crystal & symmetry & method & remark & highest phonon wavenumber at q = 0 (without LO–TO splitting) [1/cm] \\
\hline
monoclinic Al$_4$NiSc & P2$_1$/m & MACE-MPA-0 (machine-learned potential) & without LO-TO splitting & 397 \\
LiFeSn2O6 & C2/c & PBEsol & not the ground state; without LO-TO splitting & 651 \\
orthorhombic In$_2$Mg$_2$Ca$_3$ & Immm & SevenNet-0 (machine-learned potential) & without LO-TO splitting & 236 \\
orthorhombic GaSrSb & Pnma & PET-OMAD-S (machine-learned potential) & without LO-TO splitting & 193 \\
rhombohedral Pd$_2$LaMg & R$\bar{3}$m & SevenNet-0 (machine-learned potential) & without LO-TO splitting & 257 \\
Pt2Cu3 & P42/m & MEAM (force field) & without LO-TO splitting & 196 \\
tetragonal NiRuSc$_2$ & P4/mmm & PBEsol & without LO-TO splitting & 322 \\
BaCdOS & P63mc & SevenNet-0 (machine-learned potential) & without LO-TO splitting & 436 \\
trigonal Ga$_2$Cu$_2$ScMg & P$\bar{3}$m1 & PET-OMat-S (machine-learned potential) & without LO-TO splitting & 291 \\
rhombohedral MoVTi$_2$C$_4$ & R3m & MACE-MPA-0 (machine-learned potential) & without LO-TO splitting & 706 \\
monoclinic RhFeS$_4$ & P2$_1$/c & SevenNet-0 (machine-learned potential) & without LO-TO splitting & 345 \\
monoclinic Al$_5$P$_2$As$_3$ & C2 & PET-MAD-S 1.6 (machine-learned potential) & without LO-TO splitting & 414 \\